## TaPd₂Cu in Pmmn
r2SCAN results
states at Fermi level with spin-orbit coupling: 0.46 per eV per atom

## VAt3 in P63/mcm
r2SCAN+rVV10 results
states at Fermi level with spin-orbit coupling: 0.45 per eV per atom

## Sb2Se in C2/m
r2SCAN+rVV10 results
states at Fermi level with spin-orbit coupling: 0.32 per eV per atom

## CuAu2Zn4 in R-3m
r2SCAN results
states at Fermi level with spin-orbit coupling: 0.27 per eV per atom

## Ba₄CaSb₃O₁₂ in Im3̄m
r2SCAN results
states at Fermi level with spin-orbit coupling: 0.10 per eV per atom

## Ta₇Ir in Pm3̄
r2SCAN results
states at Fermi level with spin-orbit coupling: 0.91 per eV per atom
cohesive energy with spin-orbit coupling: 7.65 eV/atom

## Ni₅GeTe₂ in I4/mmm
r2SCAN+rVV10 results
states at Fermi level with spin-orbit coupling: 0.51 per eV per atom

## LuOs₃B₂ in P6/mmm
r2SCAN results
states at Fermi level with spin-orbit coupling: 0.48 per eV per atom
cohesive energy with spin-orbit coupling: 7.02 eV/atom

## Y₂GaSn in P2₁/m
r2SCAN results
states at Fermi level with spin-orbit coupling: 0.65 per eV per atom

## K₂Fe₄Cm₂O₁₁ in Cmmm
r2SCAN+U results
states at Fermi level with spin-orbit coupling: 0.15 per eV per atom

## Sc₆AsTe₃Se₂ in C2/m
r2SCAN results
states at Fermi level with spin-orbit coupling: 0.49 per eV per atom

## Ba₆Au₅Sb in Immm
r2SCAN results
states at Fermi level with spin-orbit coupling: 0.71 per eV per atom

## BiNpF in C2/m
r2SCAN results
states at Fermi level with spin-orbit coupling: 0.06 per eV per atom

## Hf₂ZnSi₂ in C2/m
r2SCAN results
states at Fermi level with spin-orbit coupling: 0.20 per eV per atom
cohesive energy with spin-orbit coupling: 5.18 eV/atom

## HfZrBi in Pnma
r2SCAN results
states at Fermi level with spin-orbit coupling: 0.57 per eV per atom

## Zr₂AuAl₃ in R3̄m
r2SCAN results
states at Fermi level with spin-orbit coupling: 0.50 per eV per atom

## CrPd₅Pt₂ in Pbam
r2SCAN results
states at Fermi level with spin-orbit coupling: 1.27 per eV per atom

## CrNb₂Te₄ in C2/m
r2SCAN results
states at Fermi level with spin-orbit coupling: 0.27 per eV per atom

## CsHgZnF₆ in Imma
r2SCAN results
states at Fermi level with spin-orbit coupling: 0.29 per eV per atom

## ScTi₃Sb₂ in I4mm
r2SCAN results
states at Fermi level with spin-orbit coupling: 0.58 per eV per atom

## Y₂IrAl₈ in P4/mmm
r2SCAN results
states at Fermi level with spin-orbit coupling: 0.26 per eV per atom
cohesive energy with spin-orbit coupling: 4.53 eV/atom

## Mg2WN3 in C2/c
r2SCAN results
states at Fermi level with spin-orbit coupling: 0.07 per eV per atom
cohesive energy with spin-orbit coupling: 5.16 eV/atom

## Mg₂Pd₄Au₃ in C2/m
r2SCAN results
states at Fermi level with spin-orbit coupling: 0.28 per eV per atom

## CaMg4Sn5 in P4/mmm
r2SCAN results
states at Fermi level with spin-orbit coupling: 0.45 per eV per atom

## C15 PuIr₂
r2SCAN results
states at Fermi level with spin-orbit coupling: 1.29 per eV per atom

## Mg₆Ag₅Bi in Immm
r2SCAN results
states at Fermi level with spin-orbit coupling: 0.29 per eV per atom

## La₃SnO in Cmmm
r2SCAN+rVV10 results
states at Fermi level with spin-orbit coupling: 0.71 per eV per atom

## Hf₄Ti₂In₃ in C2/m
r2SCAN results
states at Fermi level with spin-orbit coupling: 0.76 per eV per atom

## TlRhUS3 in Cmcm
r2SCAN results
states at Fermi level with spin-orbit coupling: 0.57 per eV per atom

## Ni₃Ir in Pmmn
r2SCAN results
states at Fermi level with spin-orbit coupling: 1.12 per eV per atom
cohesive energy with spin-orbit coupling: 5.00 eV/atom

## Ca3Rh2Bi4 in C2/m
r2SCAN+rVV10 results
states at Fermi level with spin-orbit coupling: 0.49 per eV per atom

## BaPdPtIn2 in P4/nmm
r2SCAN results
states at Fermi level with spin-orbit coupling: 0.57 per eV per atom